Simulation summary

crystal  symmetry  case  functional  result
BaPdSn2  Cmcm  -  PET-MAD-S 1.6 (machine-learned potential)  bulk modulus 54 GPa
IrB2  Pmmn  at 10 GPa  PET-OMat-S (machine-learned potential)  volume 9.2 Å³/atom
tetragonal Ir₁₂Co₂Ni  I4/m  -  PBEsol+SOC  computed band gap 0.00 eV
rhombohedral RuNi₂AgCu₄  R-3m  -  SevenNet-0 (machine-learned potential)  lowest optical phonon at the zone centre (negative if imaginary) 61.01 cm⁻¹